low-density non-crystalline InGaZnO4 (mass density 4.75 g/cm³), Ga atom (bonded to 5 O; to 4 O without the defect; 2.75 Å from the defect) at an O vacancy (charge +2; the missing O was bonded to 1 In and 2 Ga; nearest metals In at 2.0 Å, Ga at 2.7 Å, Ga at 3.0 Å, Ga at 3.2 Å and Ga at 3.7 Å) / DFT-r2SCAN (remark: such values missed their lab check; a learned potential made the glass; includes a lasting rearrangement of the glass) / quadrupole coupling C_Q of ⁷¹Ga -15.0 MHz / field-gradient asymmetry η 0.89
Nb2N (P-31m), W substituting for Nb, element-rich limits at μi = μi(pure element) or where a vacancy formation energy reaches zero, other compounds neglected / optB86b-vdW on r²SCAN geometries (remark: not checked against measurements) / solution energy (Nb-rich, W from bulk W) 1.22 eV / solution energy (N-rich, W from bulk W) -0.36 eV
2×1-reconstructed (100) face of silicon with each row consisting of identically oriented OH–Si–Si–H dimers, band of the rock of CH3 bonded to N (mixed with the rock of CH3 bonded to C; the lower in wavenumber of 2 such; 4 modes per cell) at the reacting site after the step O-H* + Hf(NEtMe)4 → O-Hf(NEtMe)3* + HNEtMe, lateral cell size 1.2 nm² / DFT-PBEsol (remark: not checked against measurements; the product may have lower forms; rough, from few k-points) / infrared intensity (per cell, summed over both in-plane directions) 20 km/mol
anion bond dissociation (MoBr⁻ → Br + Mo⁻, gas phase) / ωB97M-V//ωB97X-D3(BJ) (remark: not checked against measurements; includes a large, rough spin-orbit shift) / dissociation energy at 0 K 3.83 eV
clean W(110), C atom (bonded to H and 2 C, and to 2 W of the surface; one of 2 alike) of intact adsorbed thiophene, adsorbate coverage of 0.88 per nm² / r²SCAN+rVV10 (remark: at best metastable, as a reacted form is lower) / bond length C-H 1.08 Å / shortest bond length C-C 1.47 Å / longest bond length C-C 1.48 Å / shortest bond length C-W (to the surface) 2.40 Å / longest bond length C-W (to the surface) 2.50 Å / height above the adsorbate-free surface's top heavy atom 2.1 Å
amorphous Na2Si2O5, reaction Si-O + H2O → Si-OH + H-O of one molecule with one Si-O bond, at one 1.67 Å bond picked for a low product, with the attacked Si bonded to 4 O, and the leaving O to 2 Si and 1 Na at angles of 92° and 150° to the bond, at the transition state / r²SCAN+rVV10 (remark: a learned potential made the glass; other bonds change too) / Bader charge of the attacked Si 3.21 e / Bader charge of the leaving O -1.60 e / Bader charge of the molecule's O -1.47 e / Bader charge of the transferred H 0.66 e
the aqueous oxidation of the Ge-Si bond of Ge(SiH3)2F-SiH3 (a cluster model of SiGe) by H2O2, 3 further explicit waters, etchant at 1 mol/L, multistep oxidation / PBE0-D3(BJ)/SMD//B3LYP-D4 (remark: this method missed its lab check; the change with temperature is unreliable; ωB97M-V's barriers for Ge and SiGe are far above those from measured etch rates) / log10 of the Eyring rate per bond in s⁻¹ (80 °C, 1 mol/L of etchant) -3.1
second transition state in the aqueous cleavage of the Si-O bond of Si(OSiH3)3-OH (a cluster model of SiO2) by H2O2 (keeping its O-O bond), 3 further explicit waters, etchant at 1 mol/L, associative path; at this point: Si-O breaks / B3LYP-D4/C-PCM / Si-O distance (bond to the leaving group) 2.236 Å / magnitude of the imaginary frequency 110 cm-1